{"compound": "amorphous InGaZnO4 quenched at 270 K/ps", "system": "O atom (bonded to 1 Ga and 2 Zn; 3.08 Å from the defect) at an O vacancy holding one H (charge +1; as H on metal; the missing O was bonded to 2 In and 2 Ga; nearest metals Ga at 1.9 Å, In at 2.2 Å, Ga at 2.6 Å, In at 2.8 Å and In at 3.5 Å)", "method": "LAK on r2SCAN geometries", "remark": "such values missed their lab check; a learned potential made the glass; the sign means little, as η is near 1", "NQCC C_Q for ¹⁷O [MHz]": -3.57}